DFT results

Formula & Case & Theory & Remark & Initial-state Zn 1s binding energy relative to the average for zinc in the defect-free film [eV] & Initial-state Zn 1s core-level binding energy shift relative to the same atom in the defect-free structure [eV] \\
\hline
a-InGaZnO$_{4}$ at a low density of 5.24 g/cm³ & Zn atom (bonded to 3 O and 1 H; to 4 O without the defect; 1.81 Å from the defect) at an O vacancy holding two H (charge +2; as one H on metal and a hydroxyl; the missing O was bonded to 1 In, 1 Ga and 1 Zn; nearest metals Ga at 1.6 Å, Zn at 2.0 Å, Zn at 3.0 Å, In at 3.0 Å and In at 3.6 Å) & r2SCAN & not checked against measurements; a learned potential made the glass; without the cell's charged background, about 0.2 eV higher per unit of positive charge; with the core hole its sign may differ & 0.66 & 0.90 \\